DFT results

* single Pd adatom at a close-packed step on vicinal Rh(100): transition-state theory on RPBE with PBEsol's prefactor (remark: the same calculation in r2SCAN+rVV10 missed its lab check on barriers) rate per path of descending the step by a hop (25 °C) 0.0019 s⁻¹, rate per path of descending the step by a hop (100 °C) 2.2 s⁻¹, rate per path of descending the step by a hop (250 °C) 6700 s⁻¹, rate per path of descending the step by a hop (400 °C) 570000 s⁻¹
* isolated Pd(ads) at step B (triangular microfacet) of Ru(0001): transition-state theory on PBEsol (remark: the same calculation in r2SCAN+rVV10 missed its lab check on barriers) rate per path of descending the step by a hop (25 °C) 180 s⁻¹, rate per path of descending the step by a hop (100 °C) 17000 s⁻¹, rate per path of descending the step by a hop (250 °C) 3.2e+06 s⁻¹, rate per path of descending the step by a hop (400 °C) 5.8e+07 s⁻¹
* a single Pt adatom at an A step (with a square microfacet) of Pd(111): transition-state theory on r²SCAN+rVV10 with PBEsol's prefactor (remark: this method missed its lab check on barriers; the adatom is metastable, as it's lower once it enters or rearranges the surface; the slab's magnetism may be an artefact) rate per path of descending the step by a hop (25 °C) 0.70 s⁻¹, rate per path of descending the step by a hop (100 °C) 220 s⁻¹, rate per path of descending the step by a hop (250 °C) 150000 s⁻¹, rate per path of descending the step by a hop (400 °C) 5.6e+06 s⁻¹
* isolated Zn(ads) at step B (triangular microfacet) of Hf(0001): transition-state theory on PBEsol (remark: the same calculation in r2SCAN+rVV10 missed its lab check on barriers) rate per path of descending the step by a hop (25 °C) 59 s⁻¹, rate per path of descending the step by a hop (100 °C) 8300 s⁻¹, rate per path of descending the step by a hop (250 °C) 2.4e+06 s⁻¹, rate per path of descending the step by a hop (400 °C) 5.4e+07 s⁻¹
* single Ti adatom at a close-packed step on vicinal Ta(110): transition-state theory on RPBE with PBEsol's prefactor (remark: the same calculation in r2SCAN+rVV10 missed its lab check on barriers; functionals disagree on its spin) rate per path of descending the step by a hop (25 °C) 2.9e-10 s⁻¹, rate per path of descending the step by a hop (100 °C) 7.8e-06 s⁻¹, rate per path of descending the step by a hop (250 °C) 0.88 s⁻¹, rate per path of descending the step by a hop (400 °C) 560 s⁻¹
* single Au atom adsorbed at an A-type, square-microfaceted step of Ti(0001): transition-state theory on r²SCAN+rVV10 with PBEsol's prefactor (remark: this method missed its lab check on barriers) rate per path of descending the step by a hop (25 °C) 1700 s⁻¹, rate per path of descending the step by a hop (100 °C) 110000 s⁻¹, rate per path of descending the step by a hop (250 °C) 1.2e+07 s⁻¹, rate per path of descending the step by a hop (400 °C) 1.6e+08 s⁻¹
* isolated Ir adatom at an Al-alloyed B-type step edge on Ir(111) (Al in alternate edge sites): transition-state theory on r²SCAN+rVV10 (remark: this method missed its lab check on barriers; the adatom is metastable, as it's lower once it enters or rearranges the surface; the program warned about an electronic state; the added element's arrangement is assumed) rate per path of descending the step by a hop (25 °C) 0.044 s⁻¹
* single Hf atom adsorbed at an A-type, square-microfaceted step of Re(0001): transition-state theory on r²SCAN+rVV10 (remark: this method missed its lab check on barriers) rate per path of descending the step by a hop (25 °C) 0.0012 s⁻¹, rate per path of descending the step by a hop (100 °C) 1.3 s⁻¹, rate per path of descending the step by a hop (250 °C) 4000 s⁻¹, rate per path of descending the step by a hop (400 °C) 340000 s⁻¹